First-principles data

Formula	Symmetry	System	Method	Remark	Result	measured
TaVN2	Imm2	(100) surface, 5.7 Å film	PBE	-	electronic density of states near the Fermi level (within about 0.2 eV) 0.812 states/eV per atom	-
hexagonal close-packed Na	-	(0001)-oriented surface, 12.4 Å film	PBEsol	-	electronic density of states near the Fermi level (within about 0.2 eV) 0.499 states/eV per atom	-
NbSiAs	P4/nmm	(100)-oriented surface, 8.7 Å film	PBEsol	-	mean nearest-neighbor separation 2.563 Å; film thickness measured between the outermost atomic centers 6.979 Å; smallest interatomic separation 2.439 Å	-
GeSi7	Pm	P substituting for Ge, 1 in 4	GFN1-xTB (tight binding)	-	calculated maximum bandgap in the neighbourhood of the Fermi energy 0.388 eV; calculated energy separation between the highest filled and lowest empty states 0.000 eV	-
Cu2GaAlO4	P-3m1	(11-20)-oriented surface, 7.4 Å film	r2SCAN+D3(BJ)-ATM	-	ionization potential 4.67 eV	-
CoNi	R-3m	neutral Ni-on-Co antisite, 32-atom cell	PBEsol	-	electronic density of states near the Fermi level (within about 0.4 eV) 1.163 states/eV per atom; spin polarization around the Fermi energy -68.38 %; total magnetic moment per cell 35.61 Bohr magnetons; largest single-site spin moment (m_max) 1.711 Bohr magnetons	-
Pt2SSe3	Pm	2D slab, 2 layers	rev-vdW-DF2	doubtful	ionization potential 5.05 eV	-
GaAlBi2	P3m1	(11-20)-oriented surface, 4.5 Å film	r2SCAN	-	E_vac − E_CBM 3.55 eV	-
B2 TiCo	-	(110)-oriented surface, 4.2 Å film	MEAM (force field)	-	surface energy per unit area 2.53 J/m²	-
CoRu	R-3m	(11-20)-oriented surface, 9.0 Å film	r2SCAN	-	calculated band gap 0.00 eV	-
ZrSnSe2S2	P2/m	2D slab, 3 layers	PBE+D3(BJ)	-	mean nearest-neighbor separation 2.584 Å; separation of the outermost nuclei along the surface normal 15.01 Å; avg. interlayer spacing 5.947 Å	-
Sn2SSe	Amm2	2D slab, 2 layers	rev-vdW-DF2	-	cleavage energy 0.50 J/m²	-
TiNiGeSi	Pmn2_1	(100)-oriented surface, 7.7 Å film	BLYP	doubtful: it includes the strain energy of another functional's geometry	surface energy per unit area 0.65 J/m²	-
LuOs2Si2	I4/mmm	(100) surface, 8.2 Å film	PBEsol	-	electronic density of states near the Fermi level (within about 0.2 eV) 0.843 states/eV per atom	-
InGaSSe	P-3m1	2D slab, 1 layer	PBE+D3(BJ)	-	mean nearest-neighbor separation 2.514 Å; separation of the outermost nuclei along the surface normal 5.052 Å; unit-cell edge length a 3.798 Å	-
orthorhombic perovskite BaTiO3	-	Na substituting for Ba, under +1% of biaxial strain in the (001) plane, 1 in 6	LDA	doubtful	energy of substitution 5.02 eV	-
Co2Cu2Al	I4/mmm	-	PET-OMat-S (machine-learned potential)	-	lowest zone-center optical phonon frequency (negative if imaginary) 163.2 1/cm	-
eta2-AlCu	-	-	LDA	-	formation energy per atom -0.25 eV/atom	formation enthalpy = -39.9 kJ/mol (η2)
HfW2CrN2	P4mm	(110)-oriented surface, 4.3 Å film	LDA	doubtful	mean nearest-neighbor separation 2.071 Å; film thickness measured between the outermost atomic centers 2.319 Å; smallest interatomic separation 1.919 Å	-
Ti7NbN8	C2/m	neutral Ti vacancy (site 2 of 4), 32-atom cell	PBEsol	-	average outward displacement of the defect's nearest neighbors 0.063 Å; maximum atomic displacement in the host lattice 0.089 Å	-
Ge3SiO8	C2	neutral O interstitial, 24-atom cell, from the pure elements	PBE	-	formation enthalpy 1.82 eV	-
GeSiO4	P2_12_12	Al substituting for Ge, 1 in 4	PBE	doubtful: the moment doesn't fit the electron count, so bands are partly filled on this k-mesh	calculated maximum bandgap in the neighbourhood of the Fermi energy 3.249 eV; calculated energy separation between the highest filled and lowest empty states 0.000 eV	-
MgNiO2	R-3m	(11-20)-oriented surface, 4.5 Å film	PBE	-	E_vac − E_CBM 3.82 eV	-
ZrGa2	Cmmm	(010)-oriented surface, 6.5 Å film	vdW-DF-C09	-	electronic density of states near the Fermi level (within about 0.2 eV) 0.382 states/eV per atom	-
Al2SeS	-	Bi substituting for S in a sheet, 1 in 8	LDA	doubtful	E_vac − E_CBM 5.35 eV	-
B2 PdAl	-	(110)-oriented surface, 10.9 Å film	RPBE	-	electronic density of states near the Fermi level (within about 0.2 eV) 0.368 states/eV per atom	-
Mg2Ga3AlO8	Cm	neutral O vacancy (site 6 of 6), 28-atom cell	HSE06@PBE	-	calculated maximum bandgap in the neighbourhood of the Fermi energy 2.548 eV; calculated energy separation between the highest filled and lowest empty states 2.548 eV	-
Sc3InAlN5	Imm2	(010)-oriented surface, 9.0 Å film	PBE	-	E_vac − E_CBM 2.81 eV	-
HfZrN2	P-6m2	-	PBE	-	elastic stiffness c33 529.0 GPa; elastic stiffness c44 112.0 GPa; Poisson's ratio (Voigt–Reuss–Hill average) 0.253; polycrystalline longitudinal sound velocity 6.629 km s⁻¹; transverse acoustic velocity vT in polycrystalline form 3.813 km s⁻¹; ΘD (elastic) 552.0 K	-
stishovite (SiO2)	-	(001)-oriented surface, 9.4 Å film	r2SCAN	-	surface energy per unit area 2.97 J/m²	SiO2 (phase not stated): mean surface energy = 0.287 J/m² (surface free energy in vacuo)
SiSn	Pmma	Sb substituting for Sn, 1 in 16	PBE	-	unit-cell edge length a 4.257 Å; unit cell dimension b 4.286 Å; unit-cell edge length c 6.093 Å; mean dopant–neighbour distance over the 4 closest atoms 2.757 Å; relative change in volume per atom 0.305 %	-
RbZnBr3	P6_3/mmc	(10-10)-oriented surface, 19.1 Å film	PBEsol	-	mean nearest-neighbor separation 2.788 Å; film thickness measured between the outermost atomic centers 16.86 Å; smallest interatomic separation 2.558 Å	-